First-principles data

According to GGA-PBEsol, In-substituted polar orthorhombic HfO2 with In on 6.25% of cation sites and 1.56% of the O sites vacant to compensate it (polar-phase (001) in-plane lattice, ε_∥ = 0%, this phase in its lowest-energy epitaxial orientation, single quasirandom Hf30In2O63 supercell) (remark: not checked against measurements) has a min(a_pc, b_pc, c_pc) of 5.028 angstrom, an intermediate axis length of the pseudocubic unit cell of 5.061 angstrom and a longest pseudocubic axis of 5.231 angstrom. At the HSE level, the Se_O defect in m-HfO2 (charge +3, spin 1/2, on the O site with 3 Hf at a mean 2.08 Å, about C1 symmetry, nucleus: O with 1 Se at 1.93 Å and 3 Hf at 2.17 to 2.30 Å, 1.93 Å from the atom with the most spin) (remark: this charge is never the stable one) shows a smallest-magnitude principal value of the ¹⁷O hyperfine tensor of -2.77 MHz, an oxygen-17 hyperfine interaction tensor eigenvalue with the middle absolute value of -4.89 MHz, a largest-magnitude principal value of the ¹⁷O hyperfine tensor of -79.8 MHz and an A_iso^core(¹⁷O) of 20.6 MHz.